Simulation summary

1. monoclinic ordered Ba2.5Sr2.5Mg [#12]: HSE12 density of states within about 0.4 eV of the Fermi level 1.062 states/eV per atom
2. antiperovskite ZnNi3C, germanium at the carbon position, 1 of 8 replaced: LDA density of states within about 0.4 eV of the Fermi level 0.518 states/eV per atom
3. hexagonal Hf3SrN4 [#194], arsenic at the nitrogen position (6-fold site), 1 of 24 replaced: r²SCAN+rVV10 density of states within about 0.4 eV of the Fermi level 0.221 states/eV per atom
4. monoclinic WTa2Ge3Si3 [#5]: r²SCAN+SOC density of states within about 0.4 eV of the Fermi level 0.274 states/eV per atom
5. orthorhombic ZrGe [#62], gallium at the germanium position, 1 of 16 replaced: LDA density of states within about 0.4 eV of the Fermi level 0.348 states/eV per atom
6. orthorhombic Cu3AgSr2P4 [#21], nickel at the copper position (5-fold site), 1 of 9 replaced: BEEF-vdW density of states within about 0.4 eV of the Fermi level 0.376 states/eV per atom
7. monoclinic IrMgNa2O4 [#10], nitrogen at the oxygen position (6-fold site), 1 of 16 replaced: LDA density of states within about 0.4 eV of the Fermi level 0.433 states/eV per atom, spin polarisation near the Fermi level 2.22 %, net spin moment of the cell 2.138 μB, largest spin moment on one atom 0.595 μB
8. tetragonal GaZn2Ir4Ti [#123]: r2SCAN density of states within about 0.4 eV of the Fermi level 0.190 states/eV per atom